Sb5Ga3N4As4 [R3m] by PET-MAD-S 1.6 (machine-learned potential) → lowest Γ-point phonon frequency excluding acoustic modes (imaginary reported as negative) -27.42 cm^-1
Ga4NPAs2 [P-4m2, #115] by DFT (r2SCAN) → lowest photon energy hν with α ≥ 10 μm⁻¹ 1.786 eV, optical reflectance for 589 nm light 31.99 %, RI at 589 nm 3.500, k at 589 nm 0.580, RI at 193 nm 1.688, k at 193 nm 2.742
La2S2Se [R-3m] by LDA (VWN) (remark: doubtful) → electron band mass 1.47 m_0
Ca2Co2SiN [Immm] by MACE-MPA-0 (machine-learned potential) → incompressibility 74 GPa
ScCu3AlO6 [R3m, #160] by DFT-PBEsol → net magnetic moment μ 0.2 μ_B/atom
Mg2HgCdSe4 [P3m1, #156] by MACE-MPA-0 (machine-learned potential) → modulus of rigidity (Hill average) 15.24 GPa, aggregate Young's modulus Y (VRH) 40.81 GPa, elastic constant C11 63.93 GPa, elastic constant C12 35.84 GPa, elastic constant C13 27.64 GPa, elastic constant C33 70.90 GPa
AlO (aluminum monoxide) [Imm2, #44], -2% biaxial strain in the (010) plane by PBE0 → calculated smallest direct gap 3.866 eV
TiAlO3 [Pnma, #62] by DFT-PBEsol → optical reflectance for 589 nm light 12.06 %, RI at 589 nm 2.039, k at 589 nm 0.197, RI at 193 nm 2.423, k at 193 nm 1.322
Zr3O [R-3c, #167] by vdW-DF2 → electronic DOS in a window of about ±0.2 eV centered on the Fermi energy 0.482 states/eV per atom
Zn4Pd6SnPb [C2/m] by PET-OMat-S (machine-learned potential) → lowest Γ-point phonon frequency excluding acoustic modes (imaginary reported as negative) -33.73 cm^-1
AgCo2Cu2Al5 [C2/m, #12] by MACE-MPA-0 (machine-learned potential) → lowest Γ-point phonon frequency excluding acoustic modes (imaginary reported as negative) 84.89 cm^-1
VIn3O6 [R3, #146], spins alternating (10-11) planes by DFT-PBEsol → crystal density 6.783 g/cc, average distance from each atom to its closest neighbor 2.042 Å
PuCd3 [Pm-3m] by HSE03 (remark: not the ground state) → calculated bandgap 0.0 eV
AlB4N5 [I-4m2, #119], -0.5% biaxial strain in the (100) plane by DFT-PBEsol → energy relative to the unstrained structure 0.961 meV atom⁻¹, average in-plane stress (tensile positive) -4.443 GPa
U2OsC2 [I4/mmm], +3.6% biaxial strain in the (001) plane, other dimensions held by DFT (r2SCAN) (remark: doubtful; without LO-TO splitting) → top zone-centre optical mode 575 cm^-1
RuAuCu4 [Pmmm, #47] by PET-OMat-S (machine-learned potential) → lowest Γ-point phonon frequency excluding acoustic modes (imaginary reported as negative) 57.46 cm^-1
BaTiO3 (barium titanate) [P21/m, #11] by DFT (r2SCAN) → direction-averaged hole mass m_h (harmonic mean) 1.780 m_0
La2FeGaC [P4/mmm, #123] by HISS → electronic DOS in a window of about ±0.2 eV centered on the Fermi energy 0.469 states/eV per atom, spin polarisation of the electronic states near the Fermi level 7.85 %, largest single-site spin moment (m_max) 2.947 μ_B
Ti4CuNi [P4/mmm] by HISS → electronic DOS in a window of about ±0.2 eV centered on the Fermi energy 0.476 states/eV per atom
W2CoAl3 [R-3m, #166], -1.5% biaxial strain in the (0001) plane by DFT (LDA) → electronic DOS in a window of about ±0.2 eV centered on the Fermi energy 0.305 states/eV per atom
Cs2RbAgF6 [Fm-3m] by optB88-vdW (remark: doubtful: the average over energy may be far from the value at the Fermi level itself, and can even change the other way) → electronic DOS in a window of about ±0.2 eV centered on the Fermi energy 0.981 states/eV per atom
MgCu5 [P-62m, #189] by OFR2 → atomic volume 12 Å³/atom
Hf5TaVC3 [P3m1, #156], at 1.5 GPa by DFT (r2SCAN) → a-axis length 3.199 Å, lattice parameter c 17.93 Å, crystal density 12.12 g/cc, average distance from each atom to its closest neighbor 2.330 Å, shortest C–X distance (X in the first shell) 2.160 Å, longest C bond length in the first coordination shell 2.318 Å
Co2NiIn [P4/mmm] by hybrid DFT (HSE06) → net magnetic moment μ 1.1 μ_B/atom